First-principles data

* Ni2Cs4Te5S (P1): HSE06 calculated bandgap 1.56 eV
* Ta2S (P4/nmm), (001) surface: vdW-DF3-opt2 work function Φ 4.13 eV
* SnPt3Rh6 (R-3m): r2SCAN incompressibility 249 GPa
* Ca2Sr4Ba2CsH5S6 (I4/mmm): r²SCAN0 calculated minimum direct band gap 4.40 eV, density 3.54 g/cm3, formation energy with respect to competing phases 29 meV atom⁻¹